{"compound": "ScInGaN3", "space_group": "P3m1", "system": "at 3 GPa", "method": "WC", "cell volume per atom [A^3/atom]": 10.9}
{"compound": "NaAcTe2", "space_group": "R-3m", "method": "r2SCAN", "cell volume per atom [A^3/atom]": 37.2}
{"compound": "aluminum monophosphide", "space_group": "P42/mnm", "method": "PBEsol+D3(BJ)", "cell volume per atom [A^3/atom]": 21.0}
{"compound": "Zn3STe2", "space_group": "Imm2", "method": "PBEsol", "cell volume per atom [A^3/atom]": 24.7}